Computed values

crystal  system  functional  remark  ΔE of ligand uptake [eV]
(110)-oriented MgF2 surface  reaction Mg(CH3)* + F* + CH4(g) → Mg(CH3)2* + HF(g) at a top Mg atom (originally bonded to 5 F), in-plane supercell area: 1.58 nm2  HSE06-D3(BJ)//r2SCAN+rVV10  not checked against measurements; a state may be metastable  3.52
NiCl2(10-14)  reaction Ni(PMe3)* + PMe3(g) → Ni(PMe3)2* at a top Ni atom (originally bonded to 5 Cl), 1.44 nm² cell  RPBE//r2SCAN+rVV10  not checked against measurements; another spin state is close in energy; its electronic state is in doubt  0.19
F-covered monoclinic ZrO2(-111), 18.0 F atoms/nm²  reaction Zr(acac)2* + F* + Hacac(g) → Zr(acac)3* + HF(g) at a top Zr atom (originally bonded to already come out onto the surface, 6.4 Å from its site, and has 6 F), for a reconstructed variant of the surface, lateral cell area 1.33 nm²  HSE06-D3(BJ)//r2SCAN+rVV10  not checked against measurements; crowded by its periodic images; includes a rearrangement of the surface; the surface has many rebuilt forms, and lower ones may exist; the surface is metastable, as it has a lower form  0.10
fluorinated anatase TiO2(101), with 10.3 F per nm²  reaction TiCl3* + F* + SiCl4(g) → TiCl4* + SiFCl3(g) at a top Ti atom (originally bonded to 4 O and 2 F), 1.16 nm² cell  RPBE//r2SCAN+rVV10  not checked against measurements; a state may be metastable  -0.06
F-terminated β-Ga2O3(010) (11.6 F/nm²)  reaction Ga(CH3)* + F* + CH4(g) → Ga(CH3)2* + HF(g) at a top Ga atom (originally bonded to 3 F and 2 O), in-plane supercell area: 1.37 nm2  RPBE//r2SCAN+rVV10  not checked against measurements; a state may be metastable; the surface is metastable, as it has a lower form  1.10
fluorinated α-phase Al2O3(0001) with 10.2 F per square nanometre  reaction Al(NMe2)2* + F* + HNMe2(g) → Al(NMe2)3* + HF(g) at a top Al atom (originally bonded to 3 F and 3 O), for a reconstructed variant of the surface, lateral cell area 1.37 nm²  HSE06-D3(BJ)//r2SCAN+rVV10  not checked against measurements; a state may be metastable; the starting site has a lower form; the surface has many rebuilt forms, and lower ones may exist  1.26
(001)-oriented SnF4 surface  reaction SnCl3* + F* + SiCl4(g) → SnCl4* + SiFCl3(g) at a top Sn atom (originally bonded to 6 F), in-plane supercell area: 1.65 nm2  ωB97M-V//r2SCAN+rVV10  not checked against measurements; a state may be metastable  -0.13
GaF3(01-12) (6-fold coordinated site)  reaction GaCl2* + F* + SiCl4(g) → GaCl3* + SiFCl3(g) at a top Ga atom (originally bonded to 6 F), in-plane supercell area: 2.01 nm2  RPBE//r2SCAN+rVV10  not checked against measurements; a state may be metastable  0.20
δ-ZnCl2 (100) slab  reaction Zn(CH3CN)* + CH3CN(g) → Zn(CH3CN)2* at a top Zn atom (originally bonded to 4 Cl), in-plane supercell area: 1.82 nm2  RPBE//r2SCAN+rVV10  not checked against measurements; a state may be metastable  0.34
amorphous HfO2 with 6.7 F per nm²  reaction Hf(NMe2)2* + F* + HNMe2(g) → Hf(NMe2)3* + HF(g) at a top Hf atom (originally bonded to 5 F and 1 O), 1.19 nm² cell  rev-vdW-DF2//r2SCAN+rVV10  not checked against measurements; one patch of a glass that a learned potential made; the surface is metastable, as it has a lower form  1.30
SrF2(111)  reaction Sr* + F* + H2(g) → SrH* + HF(g) at a top Sr atom (originally bonded to 7 F), 1.29 nm² cell  RPBE//r2SCAN+rVV10  not checked against measurements  2.30
amorphous AlF3  reaction AlI2* + F* + HI(g) → AlI3* + HF(g) at a top Al atom (originally bonded to 5 F), 1.39 nm² cell  RPBE//r2SCAN+rVV10  not checked against measurements; a state may be metastable; one site of one small amorphous model  1.13
bare MgO(100)  reaction Mg* + HCOOH(g) → Mg(HCOO)* + H* (on O) at a top Mg atom (originally bonded to 5 O), 1.41 nm² cell  r2SCAN+rVV10  not checked against measurements  -1.65
β-Si3N4(0001) at a coverage of 6.0 F nm⁻² plus 6.0 NH nm⁻²  reaction Si* + F* + H2(g) → SiH* + HF(g) at a top Si atom (originally bonded to 3 N and 1 F), in-plane supercell area: 1.50 nm2  r2SCAN+rVV10  not checked against measurements  1.59
(010)-oriented YF3 surface  reaction Y* + F* + HNMe2(g) → Y(NMe2)* + HF(g) at a top Y atom (originally bonded to 8 F), in-plane supercell area: 1.66 nm2  RPBE//r2SCAN+rVV10  not checked against measurements  2.02
Cu(111) (one adatom)  reaction Cu(CH3COO)* + CH3COOH(g) → Cu(CH3COO)2* + 0.5 H2(g) at the added Cu atom (originally bonded to 3 Cu), in-plane supercell area: 1.37 nm2  r2SCAN+rVV10  not checked against measurements  -0.93
bare Cu2O(111)  reaction Cu* + CH3OH(g) → Cu(OCH3)* + H* (on O) at a top Cu atom (originally bonded to 1 O), 1.24 nm² cell  RPBE//r2SCAN+rVV10  not checked against measurements; its electronic state is in doubt  -0.06
β-ZrF4(-111) surface  reaction ZrBr* + F* + SiBr4(g) → ZrBr2* + SiFBr3(g) at a top Zr atom (originally bonded to 6 F), in-plane supercell area: 1.80 nm2  r2SCAN+rVV10  not checked against measurements; a state may be metastable  0.02
amorphous SiO2 with 1.4 free OH groups per square nanometre  reaction Si* + Hhfac(g) → Si(hfac)* + H* (on O) at a top Si atom (originally bonded to 4 O), in-plane supercell area: 1.45 nm2  RPBE//r2SCAN+rVV10  not checked against measurements; a state may be metastable; one patch of a glass that a learned potential made; the site is in a strained three-membered ring; the surface is metastable, as it has a lower form  -0.05
clean wurtzite ZnO(10-10) surface  reaction Zn* + iPrOH(g) → Zn(OiPr)* + H* (on O) at a top Zn atom (originally bonded to 3 O), in-plane supercell area: 1.34 nm2  HSE06-D3(BJ)//r2SCAN+rVV10  not checked against measurements  -1.40
fluorinated bixbyite In2O3(111), with 3.4 F per nm²  reaction In* + F* + H(Me2amd)(g) → In(Me2amd)* + HF(g) (Me2amd = N,N'-dimethylacetamidinate) at a top In atom (originally bonded to 3 O and 3 F), 1.78 nm² cell  RPBE//r2SCAN+rVV10  not checked against measurements; a state may be metastable  1.24
(110)-oriented ZnF2 surface  reaction ZnBr* + F* + HBr(g) → ZnBr2* + HF(g) at a top Zn atom (originally bonded to 5 F), in-plane supercell area: 1.65 nm2  HSE06-D3(BJ)//r2SCAN+rVV10  not checked against measurements  -0.49
β-ZrF4(100)  reaction Zr(CH3)* + F* + Al(CH3)3(g) → Zr(CH3)2* + AlF(CH3)2(g) at a top Zr atom (originally bonded to 6 F), 1.54 nm² cell  rev-vdW-DF2//r2SCAN+rVV10  not checked against measurements  0.44
LiF(100)  reaction Li* + F* + Hacac(g) → Li(acac)* + HF(g) at a top Li atom (originally bonded to 5 F), 1.18 nm² cell  RPBE//r2SCAN+rVV10  not checked against measurements  1.38
adsorbate-free m-ZrO2(-111)  reaction Zr* + HCOOH(g) → Zr(HCOO)* + H* (on O) at a top Zr atom (originally bonded to 6 O), in-plane supercell area: 1.33 nm2  HSE06-D3(BJ)//r2SCAN+rVV10  not checked against measurements  -2.69
amorphous HfOF2 (a-HfOF2)  reaction Hf* + F* + Hhfac(g) → Hf(hfac)* + HF(g) at a top Hf atom (originally bonded to 6 F), in-plane supercell area: 1.39 nm2  HSE06-D3(BJ)//r2SCAN+rVV10  not checked against measurements; a state may be metastable; one site of one small amorphous model  -0.31
(10-10)-oriented LaCl3 surface  reaction La* + TMEDA(g) → La(TMEDA)* (TMEDA = tetramethylethylenediamine) at a top La atom (originally bonded to 8 Cl), in-plane supercell area: 1.96 nm2  r2SCAN+rVV10  not checked against measurements; a state may be metastable  -1.20
(110)-oriented NiF2 surface  reaction Ni* + F* + HCl(g) → NiCl* + HF(g) at a top Ni atom (originally bonded to 5 F), in-plane supercell area: 1.20 nm2  r2SCAN+rVV10  not checked against measurements; a state may be metastable  0.00
(100)-oriented HfF4 surface  reaction Hf* + F* + HI(g) → HfI* + HF(g) at a top Hf atom (originally bonded to 6 F), in-plane supercell area: 1.52 nm2  RPBE//r2SCAN+rVV10  not checked against measurements  0.59
fluorinated rutile SnO2(110) slab with 9.3 surface F per nm²  reaction SnCl2* + F* + SiCl4(g) → SnCl3* + SiFCl3(g) at a top Sn atom (originally bonded to 5 O and 1 F), in-plane supercell area: 1.29 nm2  RPBE//r2SCAN+rVV10  not checked against measurements; a state may be metastable; sensitive to the slab's thickness  -1.18
(01-12)-oriented InF3 surface  reaction InBr* + F* + HBr(g) → InBr2* + HF(g) at a top In atom (originally bonded to 6 F), in-plane supercell area: 1.17 nm2  ωB97M-V//r2SCAN+rVV10  not checked against measurements; a state may be metastable  -0.08
(10-14)-oriented MgCl2 surface  reaction Mg* + Cl* + iPrOH(g) → Mg(OiPr)* + HCl(g) at a top Mg atom (originally bonded to 5 Cl), in-plane supercell area: 1.56 nm2  HSE06-D3(BJ)//r2SCAN+rVV10  not checked against measurements  0.39